{"compound": "Al₂SeS", "space_group": "P6̄m2", "method": "PET-OMAD-S+D3(BJ) (machine-learned potential)", "lowest optical-branch frequency at the BZ center (negative for an imaginary mode) [cm-1]": 34.09}